{"compound": "MgSb2Sn2", "space_group": "Cmc21, No. 36", "method": "DFT-LDA", "remark": "doubtful", "DOS within ~0.2 eV of EF [states/eV per atom]": 0.184}
{"compound": "Ge2NbSc2Ta", "system": "(001) film, about 15 Å thick, with Ti for the outermost Sc", "method": "r²SCAN", "DOS within ~0.2 eV of EF [states/eV per atom]": 0.558, "spin polarization near the Fermi level [%]": 38.95, "largest atomic spin magnetic moment [Bohr magnetons]": 1.167}
{"compound": "Sn7Ti10", "space_group": "P-31m, No. 162", "system": "(10-11) facet, 8.7 Å film", "method": "HSE", "DOS within ~0.2 eV of EF [states/eV per atom]": 0.594}
{"compound": "Cu4Mg5Pd", "space_group": "P4/mmm, No. 123", "system": "(110) facet, 6.6 Å film", "method": "HSE", "DOS within ~0.2 eV of EF [states/eV per atom]": 0.324}
{"compound": "Co2NiSe4", "space_group": "C2/m, No. 12", "system": "(010) facet, 7.1 Å film", "method": "GGA-PBEsol", "DOS within ~0.2 eV of EF [states/eV per atom]": 0.765}
{"compound": "TiW3", "space_group": "Fm-3m, No. 225", "system": "(110) facet, 11.1 Å film", "method": "GGA-PBEsol", "DOS within ~0.2 eV of EF [states/eV per atom]": 0.843}
{"compound": "AgAuCuSn", "system": "(010) film, about 9 Å thick (on the ordered crystal's own axes), with In for the outermost Ag", "method": "GGA-PBEsol", "DOS within ~0.2 eV of EF [states/eV per atom]": 0.371}
{"compound": "AuInLaPd", "space_group": "R3m, No. 160", "system": "(11-20) facet, 7.1 Å film", "method": "r2SCAN+SOC", "DOS within ~0.2 eV of EF [states/eV per atom]": 0.540}
{"compound": "Ru3Ti5", "space_group": "P4/mmm, No. 123", "system": "(110) facet, 8.6 Å film", "method": "DFT-LDA", "DOS within ~0.2 eV of EF [states/eV per atom]": 0.757}
{"compound": "YIrSi3", "space_group": "I4mm", "system": "(100) surface, 6.2 Å film", "method": "MS-PBEl", "DOS within ~0.2 eV of EF [states/eV per atom]": 0.362}
{"compound": "PdNi2Zn3", "space_group": "P4/mmm", "system": "(110) surface, 7.8 Å film", "method": "r²SCAN", "remark": "doubtful", "DOS within ~0.2 eV of EF [states/eV per atom]": 0.594}
{"compound": "Bi2SSc2Sr2", "space_group": "I4/mmm, No. 139", "system": "(100) facet, 12.2 Å film", "method": "DFT-LDA", "DOS within ~0.2 eV of EF [states/eV per atom]": 0.942}
{"compound": "CuIn2Sb2", "space_group": "P21/c, No. 14", "method": "HISS+SOC", "DOS within ~0.2 eV of EF [states/eV per atom]": 0.294}
{"compound": "Ag4CuLa5", "space_group": "P4/mmm, No. 123", "system": "(101) facet, 10.8 Å film", "method": "vdW-DF-cx", "DOS within ~0.2 eV of EF [states/eV per atom]": 1.018}
{"compound": "CoNb2", "system": "(101) film, about 10 Å thick, with Fe for the outermost Co", "method": "DFT-LDA", "DOS within ~0.2 eV of EF [states/eV per atom]": 1.227}
{"compound": "TaRh2Zn", "space_group": "I4/mmm", "system": "(100) surface, 4.1 Å film", "method": "HSE", "DOS within ~0.2 eV of EF [states/eV per atom]": 0.613}
{"compound": "Al2In3Ti3", "system": "(10-10) film, about 13 Å thick (on the ordered crystal's own axes), with Sn for the outermost Al", "method": "HSE", "DOS within ~0.2 eV of EF [states/eV per atom]": 0.419}
{"compound": "In2PdSc", "space_group": "Cmcm, No. 63", "method": "GGA-PBEsol", "DOS within ~0.2 eV of EF [states/eV per atom]": 0.425, "polycrystalline shear modulus in the Voigt-Reuss-Hill approximation [GPa]": 35.71, "E_Hill [GPa]": 95.68, "isotropic Poisson ratio (VRH)": 0.340, "longitudinal acoustic velocity (polycrystalline average) [km/s]": 4.322, "polycrystalline transverse sound velocity [km/s]": 2.129}
{"compound": "InPt2Sc3", "space_group": "P4/mmm, No. 123", "system": "(101) facet, 12.6 Å film", "method": "vdW-DF2", "DOS within ~0.2 eV of EF [states/eV per atom]": 0.708}
{"compound": "Mg4LaIr2", "space_group": "P42/mnm", "system": "(100) surface, 8.4 Å film", "method": "r²SCAN", "DOS within ~0.2 eV of EF [states/eV per atom]": 0.354}
{"compound": "FeRu2V5", "space_group": "I4/mmm, No. 139", "system": "(100) facet, 6.2 Å film", "method": "GGA-PBEsol", "DOS within ~0.2 eV of EF [states/eV per atom]": 1.154}
{"compound": "Mn3Sb2", "space_group": "R-3m, No. 166", "system": "(10-11) facet, 17.9 Å film", "method": "GGA-PBEsol", "remark": "doubtful", "DOS within ~0.2 eV of EF [states/eV per atom]": 0.572, "spin polarization near the Fermi level [%]": 11.10, "largest atomic spin magnetic moment [Bohr magnetons]": 2.606}
{"compound": "TiV", "space_group": "P4/nmm, No. 129", "method": "HISS", "DOS within ~0.2 eV of EF [states/eV per atom]": 1.001, "mean Fermi velocity ⟨vF⟩ [10⁵ m/s]": 3.475}
{"compound": "Al5CoCu3Ni", "space_group": "P4mm, No. 99", "system": "(110) facet, 4.1 Å film", "method": "r²SCAN", "DOS within ~0.2 eV of EF [states/eV per atom]": 0.399, "largest atomic spin magnetic moment [Bohr magnetons]": 1.347}